Simulation summary

Compound, Symmetry, Theory, ΔH_f [eV/atom]
V2GaN, R-3m, r2SCAN+D3(BJ)-ATM, -0.81
Zn₇Se₂S₄Te, Cm, r2SCAN, -0.86